Calculations on a neutral S-on-Sn antisite in a sheet of SnHfSSe3 (periodic cell with 24 atoms) with HSE06 hybrid DFT yield a vertical height h between the lowest and highest atoms of 3.219 Å, an average nearest-neighbor outward relaxation at the defect site of -0.037 Å and a maximum change in position of a host atom of 0.264 Å.
With r2SCAN meta-GGA, we obtain for a neutral F vacancy (site 6 of 6) in a sheet of MnTa2F12 (30-atom cell) a vertical height h between the lowest and highest atoms of 7.741 Å, an average nearest-neighbor outward relaxation at the defect site of 0.009 Å and a maximum change in position of a host atom of 1.671 Å.